Computed values

Q: What does DFT (r2SCAN) give for a (11-20) slab of rhombohedral LaYSeS (R3m, rhombohedral) (16.1 Å slab)?
A: The E_surf is 1.07 J m-2.

Q: What does DFT (PBEsol) give for a (001) slab of monoclinic IrPt₂B₂ (C2/m, monoclinic) (10.8 Å slab)?
A: The E_surf is 1.88 J m-2.